## ScZr2Fe9 (R-3m)
DFT-r2SCAN results
on-site magnetic moment m_Sc: -0.53 Bohr magnetons
on-site magnetic moment m_Zr: -0.74 Bohr magnetons

## Ca4GeBi (C2/c)
DFT-r2SCAN results
on-site magnetic moment m_Bi: 0.03 Bohr magnetons